Calculated properties

With PBEsol, we obtain for SrPbHfZrO6 [R3m] (remark: doubtful: the cell and its end members may not have kept one structure) an energy relative to the composition-weighted average of Pb2HfZrO6 and Sr2HfZrO6 in their R3m forms of 2.924 meV per atom.